Computed values

akimotoite (MgSiO3) (R-3) | r²SCAN (remark: doubtful: it includes the strain energy of another functional's geometry) | formation energy per atom: -3.01 eV per atom [lab value: formation enthalpy = -1486.6 kJ/mol, or -3.0815 eV/atom (ilmenite, 298 K)]
BeZn2S2Se (P3m1, #156) | GGA-PBEsol | formation energy per atom: -0.80 eV per atom
HfTaCSi (R3m, #160) | revTPSS | formation energy per atom: -0.65 eV per atom
NiCl2 (nickel chloride) (Fm-3m, #225) | MACE-MPA-0 (machine-learned potential) (remark: doubtful: it includes the strain energy of another functional's geometry) | formation energy per atom: -0.15 eV per atom [lab value: NiCl2 (CdCl2 type, R-3m): formation enthalpy = -305.5 kJ/mol]